Calculated properties

Calculations on tetragonal CaLu2AlO (P4/mmm) with HSE12s yield an elastic stiffness coefficient c33 of 133.5 GPa, an elastic stiffness coefficient c44 of 59.98 GPa, a Poisson's ratio (Hill) of 0.201, a longitudinal wave speed cL in a polycrystal of 4.621 km/s, a shear sound speed (polycrystalline) of 2.826 km/s and an elastic Debye temperature θD of 340.0 K. Calculations on tetragonal Tl2MnSnS4 (I-42m) with r2SCAN+rVV10 (remark: doubtful: the result may have an error that comes from the set-up or the analysis) yield a maximum atom-resolved spin moment of 4.389 Bohr magnetons.